HSE06 run on Tl2CuAuSe4 (I-4) finished: computed bandgap energy = 0.00 eV
HSE06 run on HgCr2Se4 (Fd-3m) finished: computed bandgap energy = 0.45 eV; vs measured: optical gap = 0.84 eV (spinel, 298 K)